Task: estimate the DFT (r2SCAN) result for an O atom (bonded to 3 Ga; 2.09 Å from the defect) at an O vacancy holding one H (charge -1; as H on metal; the missing O was bonded to 1 Ga and 3 Zn; nearest metals Ga at 1.6 Å, Zn at 1.6 Å, Ga at 2.0 Å, Ga at 3.2 Å and Ga at 3.3 Å) in amorphous In-Ga-Zn-O (In:Ga:Zn = 1:3:2) (remark: not checked against measurements; a learned potential made the glass; it may ionize in a larger cell; metals trap two of the electrons, and in HSE06 such forms are almost never as stable as charge +1; without the cell's charged background, about 0.2 eV higher per unit of positive charge; with the core hole its sign may differ).
Answer: initial-state O 1s binding-energy shift (relative to its element's mean in the defect-free film) 0.35 eV and initial-state O 1s binding-energy shift (relative to the same atom without the defect) -0.07 eV

Task: estimate the DFT (r2SCAN) result for an O atom (bonded to 2 Ga and 1 Zn; 3.89 Å from the defect) at interstitial H (charge -1; as a hydroxyl; nearest metals Zn at 2.3 Å, Zn at 2.6 Å, In at 2.9 Å, In at 3.0 Å and In at 3.3 Å) in InGaZnO4 in a low-density amorphous state at 5.24 g/cm³ (remark: not checked against measurements; a learned potential made the glass; metals trap two of the electrons, and in HSE06 such forms are almost never as stable as charge +1; without the cell's charged background, about 0.2 eV higher per unit of positive charge; with the core hole its sign may differ).
Answer: initial-state O 1s binding-energy shift (relative to its element's mean in the defect-free film) 0.44 eV and initial-state O 1s binding-energy shift (relative to the same atom without the defect) 0.22 eV

Task: estimate the DFT (r2SCAN) result for an O atom (bonded to 4 Zn; 3.53 Å from the defect) at an O vacancy (charge 0; the missing O was bonded to 1 Ga and 2 Zn; nearest metals Ga at 1.5 Å, Zn at 1.6 Å, Zn at 2.0 Å, Ga at 3.1 Å and Zn at 3.6 Å) in a-GaZnO (Ga:Zn = 1:2) (remark: not checked against measurements; a learned potential made the glass; with the core hole its sign may differ).
Answer: initial-state O 1s binding-energy shift (relative to its element's mean in the defect-free film) -0.08 eV and initial-state O 1s binding-energy shift (relative to the same atom without the defect) 0.12 eV

Task: estimate the DFT (r2SCAN) result for an O atom (bonded to 1 In, 1 Ga and 2 Zn; 2.76 Å from the defect) at interstitial H (charge -1; as H on metal; nearest metals Zn at 1.6 Å, Zn at 1.7 Å, Ga at 2.8 Å, Zn at 3.3 Å and Ga at 3.3 Å) in amorphous In-Ga-Zn oxide (In:Ga:Zn = 2:1:2) (remark: not checked against measurements; a learned potential made the glass; usually not the lowest form at this charge; without the cell's charged background, about 0.2 eV higher per unit of positive charge; with the core hole its sign may differ).
Answer: initial-state O 1s binding-energy shift (relative to its element's mean in the defect-free film) 0.22 eV and initial-state O 1s binding-energy shift (relative to the same atom without the defect) 0.07 eV

Task: estimate the DFT (r2SCAN) result for an O atom (bonded to 1 In, 1 Ga and 1 Zn; 3.86 Å from the defect) at an O vacancy (charge +2; the missing O was bonded to 2 In and 1 Ga; nearest metals In at 2.2 Å, Ga at 2.5 Å, Zn at 3.2 Å, Zn at 3.3 Å and In at 3.3 Å) in amorphous In-Ga-Zn-O (In:Ga:Zn = 5:1:6) (remark: not checked against measurements; a learned potential made the glass; includes a lasting rearrangement of the glass; without the cell's charged background, about 0.2 eV higher per unit of positive charge; with the core hole its sign may differ).
Answer: initial-state O 1s binding-energy shift (relative to its element's mean in the defect-free film) -0.20 eV and initial-state O 1s binding-energy shift (relative to the same atom without the defect) -0.11 eV

Q: What does DFT (r2SCAN) give for an O atom (bonded to 1 In, 2 Ga and 1 Zn; 3.55 Å from the defect) at an O vacancy (charge +2; the missing O was bonded to 2 In and 2 Zn; nearest metals In at 2.0 Å, Zn at 2.4 Å, In at 2.7 Å, Zn at 2.8 Å and In at 3.4 Å) in amorphous In-Ga-Zn oxide (In:Ga:Zn = 4:1:1) (remark: not checked against measurements; a learned potential made the glass; includes a lasting rearrangement of the glass; without the cell's charged background, about 0.2 eV higher per unit of positive charge; with the core hole its sign may differ)?
A: The initial-state O 1s binding-energy shift (relative to its element's mean in the defect-free film) is -0.20 eV and the initial-state O 1s binding-energy shift (relative to the same atom without the defect) is -0.08 eV.

Q: What does DFT (r2SCAN) give for an O atom (bonded to 2 In and 1 Ga; 2.66 Å from the defect) at interstitial H (charge +1; as a hydroxyl; nearest metals In at 2.6 Å, In at 2.7 Å, In at 2.7 Å, Zn at 2.8 Å and Ga at 3.2 Å) in amorphous In-Ga-Zn-O (In:Ga:Zn = 2:1:1) (remark: not checked against measurements; a learned potential made the glass; without the cell's charged background, about 0.2 eV higher per unit of positive charge; with the core hole its sign may differ)?
A: The initial-state O 1s binding-energy shift (relative to its element's mean in the defect-free film) is -0.04 eV and the initial-state O 1s binding-energy shift (relative to the same atom without the defect) is 0.26 eV.

Task: estimate the DFT (r2SCAN) result for an O atom (bonded to 4 Zn; 2.85 Å from the defect) at an O vacancy holding two H (charge 0; as two H on metals; the missing O was bonded to 1 In and 3 Zn; nearest metals Zn at 2.0 Å, Zn at 2.1 Å, In at 2.4 Å, Zn at 2.6 Å and Zn at 2.6 Å) in a-InZnO (In:Zn = 1:5) (remark: not checked against measurements; a learned potential made the glass; with the core hole its sign may differ).
Answer: initial-state O 1s binding-energy shift (relative to its element's mean in the defect-free film) 0.29 eV and initial-state O 1s binding-energy shift (relative to the same atom without the defect) -0.09 eV

Q: What does DFT (r2SCAN) give for an O atom (bonded to 1 In and 2 Ga; 3.60 Å from the defect) at an O vacancy (charge +2; the missing O was bonded to 3 In and 1 Ga; nearest metals Ga at 2.1 Å, In at 2.5 Å, In at 2.5 Å, In at 2.7 Å and In at 3.3 Å) in amorphous In-Ga-Zn-O (In:Ga:Zn = 3:1:1) (remark: not checked against measurements; a learned potential made the glass; without the cell's charged background, about 0.2 eV higher per unit of positive charge; with the core hole its sign may differ)?
A: The initial-state O 1s binding-energy shift (relative to its element's mean in the defect-free film) is 0.17 eV and the initial-state O 1s binding-energy shift (relative to the same atom without the defect) is -0.03 eV.

Task: estimate the DFT (r2SCAN) result for an O atom (bonded to 1 In and 2 Ga; 2.98 Å from the defect) at an O vacancy holding one H (charge +1; as H on metal; the missing O was bonded to 1 In and 2 Ga; nearest metals Ga at 1.9 Å, Ga at 2.0 Å, In at 2.3 Å, In at 3.3 Å and Ga at 3.5 Å) in a-InGaO (In:Ga = 1:2) (remark: not checked against measurements; a learned potential made the glass; without the cell's charged background, about 0.2 eV higher per unit of positive charge; with the core hole its sign may differ).
Answer: initial-state O 1s binding-energy shift (relative to its element's mean in the defect-free film) 0.15 eV and initial-state O 1s binding-energy shift (relative to the same atom without the defect) 0.03 eV

Q: What does DFT (r2SCAN) give for an O atom (bonded to 3 In and 1 Ga; 2.70 Å from the defect) at interstitial H (charge -1; as a hydroxyl; nearest metals In at 2.6 Å, Ga at 2.8 Å, Ga at 2.8 Å, In at 2.9 Å and Ga at 3.0 Å) in amorphous In-Ga oxide (In:Ga = 3:1) (remark: not checked against measurements; a learned potential made the glass; it may ionize in a larger cell; metals trap two of the electrons, and in HSE06 such forms are almost never as stable as charge +1; without the cell's charged background, about 0.2 eV higher per unit of positive charge; with the core hole its sign may differ)?
A: The initial-state O 1s binding-energy shift (relative to its element's mean in the defect-free film) is 0.12 eV and the initial-state O 1s binding-energy shift (relative to the same atom without the defect) is -0.31 eV.

Q: What does DFT (r2SCAN) give for an O atom (bonded to 3 Ga; 2.92 Å from the defect) at an O vacancy holding one H (charge +1; as H on metal; the missing O was bonded to 1 Ga and 3 Zn; nearest metals Ga at 1.7 Å, Zn at 2.1 Å, Zn at 2.4 Å, Zn at 2.8 Å and Zn at 3.3 Å) in amorphous In-Ga-Zn-O (In:Ga:Zn = 1:3:6) (remark: not checked against measurements; a learned potential made the glass; without the cell's charged background, about 0.2 eV higher per unit of positive charge; with the core hole its sign may differ)?
A: The initial-state O 1s binding-energy shift (relative to its element's mean in the defect-free film) is 0.75 eV and the initial-state O 1s binding-energy shift (relative to the same atom without the defect) is -0.01 eV.

Q: What does DFT (r2SCAN) give for an O atom (neighbours Ga at 1.90 Å (which has 5 O), Ga at 1.97 Å (3 O), Ga at 2.17 Å (5 O); 3.02 Å from the defect) at interstitial H (charge -1; as H on metal; nearest metals Ga at 1.5 Å, Ga at 2.3 Å, Ga at 3.0 Å, Ga at 3.4 Å and Ga at 3.5 Å) in amorphous Ga2O3 (remark: not checked against measurements; a learned potential made the glass; usually not the lowest form at this charge; includes a lasting rearrangement of the glass; without the cell's charged background, about 0.2 eV higher per unit of positive charge; with the core hole its sign may differ)?
A: The initial-state O 1s binding-energy shift (relative to its element's mean in the defect-free film) is 0.08 eV and the initial-state O 1s binding-energy shift (relative to the same atom without the defect) is 0.60 eV.

Task: estimate the DFT (r2SCAN) result for an O atom (bonded to 3 In and 1 Ga; 3.60 Å from the defect) at an O vacancy holding two H (charge +2; as one H on metal and a hydroxyl; the missing O was bonded to 1 In and 2 Ga; nearest metals In at 2.0 Å, Ga at 2.2 Å, Ga at 2.2 Å, Ga at 3.2 Å and In at 3.3 Å) in a-InGaO (In:Ga = 1:1) (remark: not checked against measurements; a learned potential made the glass; the structure isn't a minimum in HSE06; without the cell's charged background, about 0.2 eV higher per unit of positive charge; with the core hole its sign may differ).
Answer: initial-state O 1s binding-energy shift (relative to its element's mean in the defect-free film) 0.64 eV and initial-state O 1s binding-energy shift (relative to the same atom without the defect) 0.06 eV

Q: What does DFT (r2SCAN) give for an O atom (bonded to 1 In, 1 Ga and 2 Zn; 3.74 Å from the defect) at an O vacancy (charge 0; the missing O was bonded to 1 In and 2 Zn; nearest metals In at 1.8 Å, Zn at 1.8 Å, Zn at 2.2 Å, Zn at 2.8 Å and In at 3.4 Å) in amorphous In-Ga-Zn-O (In:Ga:Zn = 1:1:2) (remark: not checked against measurements; a learned potential made the glass; with the core hole its sign may differ)?
A: The initial-state O 1s binding-energy shift (relative to its element's mean in the defect-free film) is -0.23 eV and the initial-state O 1s binding-energy shift (relative to the same atom without the defect) is -0.30 eV.

Q: What does DFT (r2SCAN) give for an O atom (bonded to 2 In and 2 Zn; 3.03 Å from the defect) at an O vacancy (charge +2; the missing O was bonded to 2 In, 1 Ga and 1 Zn; nearest metals In at 2.3 Å, In at 2.3 Å, Zn at 2.5 Å, Ga at 2.9 Å and In at 3.3 Å) in amorphous In-Ga-Zn-O (In:Ga:Zn = 5:1:3) (remark: not checked against measurements; a learned potential made the glass; the structure isn't a minimum in HSE06; includes a lasting rearrangement of the glass; without the cell's charged background, about 0.2 eV higher per unit of positive charge; with the core hole its sign may differ)?
A: The initial-state O 1s binding-energy shift (relative to its element's mean in the defect-free film) is -0.07 eV and the initial-state O 1s binding-energy shift (relative to the same atom without the defect) is 0.12 eV.

Q: What does DFT (r2SCAN) give for an O atom (bonded to 2 Ga and 1 Zn; 2.91 Å from the defect) at an O vacancy holding one H (charge -1; as H on metal; the missing O was bonded to 1 In and 2 Ga; nearest metals Ga at 1.7 Å, In at 1.8 Å, Ga at 2.3 Å, Ga at 3.2 Å and Ga at 3.3 Å) in amorphous In-Ga-Zn oxide (In:Ga:Zn = 1:4:1) (remark: not checked against measurements; a learned potential made the glass; metals trap two of the electrons, and in HSE06 such forms are almost never as stable as charge +1; without the cell's charged background, about 0.2 eV higher per unit of positive charge; with the core hole its sign may differ)?
A: The initial-state O 1s binding-energy shift (relative to its element's mean in the defect-free film) is 0.37 eV and the initial-state O 1s binding-energy shift (relative to the same atom without the defect) is 0.14 eV.

Task: estimate the DFT (r2SCAN) result for an O atom (bonded to 4 In; 2.90 Å from the defect) at interstitial H (charge -1; as a hydroxyl; nearest metals In at 2.6 Å, Zn at 2.6 Å, In at 2.7 Å, In at 2.8 Å and Zn at 2.9 Å) in amorphous In-Ga-Zn-O (In:Ga:Zn = 10:1:1) (remark: not checked against measurements; a learned potential made the glass; it may ionize in a larger cell; metals trap two of the electrons, and in HSE06 such forms are almost never as stable as charge +1; without the cell's charged background, about 0.2 eV higher per unit of positive charge; with the core hole its sign may differ).
Answer: initial-state O 1s binding-energy shift (relative to its element's mean in the defect-free film) -0.22 eV and initial-state O 1s binding-energy shift (relative to the same atom without the defect) 0.00 eV

Q: What does DFT (r2SCAN) give for an O atom (bonded to 1 In and 2 Ga; 3.13 Å from the defect) at interstitial H (charge +1; as a hydroxyl; nearest metals Ga at 2.3 Å, Ga at 2.4 Å, Ga at 2.5 Å, In at 3.1 Å and In at 3.2 Å) in a-InGaO (In:Ga = 1:5) (remark: not checked against measurements; a learned potential made the glass; without the cell's charged background, about 0.2 eV higher per unit of positive charge; with the core hole its sign may differ)?
A: The initial-state O 1s binding-energy shift (relative to its element's mean in the defect-free film) is 0.45 eV and the initial-state O 1s binding-energy shift (relative to the same atom without the defect) is 0.07 eV.

Q: What does DFT (r2SCAN) give for an O atom (bonded to 1 Ga and 2 Zn; to 1 Ga and 3 Zn without the defect; 2.64 Å from the defect) at interstitial H (charge -1; as a hydroxyl; nearest metals Ga at 2.4 Å, Zn at 2.4 Å, Zn at 2.7 Å, Zn at 3.1 Å and Zn at 3.2 Å) in a-GaZnO (Ga:Zn = 1:1) (remark: not checked against measurements; a learned potential made the glass; metals trap two of the electrons, and in HSE06 such forms are almost never as stable as charge +1; includes a lasting rearrangement of the glass; without the cell's charged background, about 0.2 eV higher per unit of positive charge; with the core hole its sign may differ)?
A: The initial-state O 1s binding-energy shift (relative to its element's mean in the defect-free film) is -0.27 eV and the initial-state O 1s binding-energy shift (relative to the same atom without the defect) is -0.46 eV.

Q: What does DFT (r2SCAN) give for an O atom (bonded to 2 In and 2 Zn; 2.92 Å from the defect) at an O vacancy holding one H (charge +1; as H on metal; the missing O was bonded to 3 In and 1 Zn; nearest metals In at 2.1 Å, In at 2.3 Å, Zn at 2.4 Å, In at 2.7 Å and Zn at 3.1 Å) in amorphous In-Ga-Zn-O (In:Ga:Zn = 4:2:3) (remark: not checked against measurements; a learned potential made the glass; without the cell's charged background, about 0.2 eV higher per unit of positive charge; with the core hole its sign may differ)?
A: The initial-state O 1s binding-energy shift (relative to its element's mean in the defect-free film) is -0.07 eV and the initial-state O 1s binding-energy shift (relative to the same atom without the defect) is 0.19 eV.

Task: estimate the DFT (r2SCAN) result for an O atom (bonded to 1 Ga and 3 Zn; 3.31 Å from the defect) at an O vacancy (charge +2; the missing O was bonded to 1 In and 3 Zn; nearest metals Zn at 2.4 Å, Zn at 2.4 Å, Zn at 2.4 Å, In at 2.6 Å and Zn at 3.1 Å) in amorphous In-Ga-Zn-O (In:Ga:Zn = 1:1:4) (remark: not checked against measurements; a learned potential made the glass; includes a lasting rearrangement of the glass; without the cell's charged background, about 0.2 eV higher per unit of positive charge; with the core hole its sign may differ).
Answer: initial-state O 1s binding-energy shift (relative to its element's mean in the defect-free film) 0.62 eV and initial-state O 1s binding-energy shift (relative to the same atom without the defect) -0.02 eV

Task: estimate the DFT (r2SCAN) result for an O atom (bonded to 3 Ga; to 3 Ga and 1 Zn without the defect; 3.35 Å from the defect) at an O vacancy (charge +2; the missing O was bonded to 2 Ga and 1 Zn; nearest metals Zn at 2.6 Å, Ga at 2.9 Å, Ga at 3.0 Å, Ga at 3.1 Å and Ga at 3.2 Å) in a-GaZnO (Ga:Zn = 2:1) (remark: not checked against measurements; a learned potential made the glass; without the cell's charged background, about 0.2 eV higher per unit of positive charge; with the core hole its sign may differ).
Answer: initial-state O 1s binding-energy shift (relative to its element's mean in the defect-free film) -0.10 eV and initial-state O 1s binding-energy shift (relative to the same atom without the defect) -0.10 eV

Task: estimate the DFT (r2SCAN) result for an O atom (bonded to 1 In and 2 Ga; 3.46 Å from the defect) at an O vacancy holding two H (charge +2; as one H on metal and a hydroxyl; the missing O was bonded to 1 Ga and 3 Zn; nearest metals Zn at 1.8 Å, Zn at 1.9 Å, Zn at 2.1 Å, Ga at 2.4 Å and In at 3.4 Å) in amorphous In-Ga-Zn-O (In:Ga:Zn = 1:2:1) (remark: not checked against measurements; a learned potential made the glass; without the cell's charged background, about 0.2 eV higher per unit of positive charge; with the core hole its sign may differ).
Answer: initial-state O 1s binding-energy shift (relative to its element's mean in the defect-free film) -0.09 eV and initial-state O 1s binding-energy shift (relative to the same atom without the defect) 0.10 eV

Task: estimate the DFT (r2SCAN) result for an O atom (bonded to 4 Zn; 2.55 Å from the defect) at an O vacancy (charge 0; the missing O was bonded to 1 In and 3 Zn; nearest metals Zn at 1.6 Å, Zn at 1.8 Å, In at 1.9 Å, Zn at 3.1 Å and Zn at 3.2 Å) in a-InZnO (In:Zn = 1:3) (remark: not checked against measurements; a learned potential made the glass; it may ionize in a larger cell; with the core hole its sign may differ).
Answer: initial-state O 1s binding-energy shift (relative to its element's mean in the defect-free film) 0.21 eV and initial-state O 1s binding-energy shift (relative to the same atom without the defect) 0.18 eV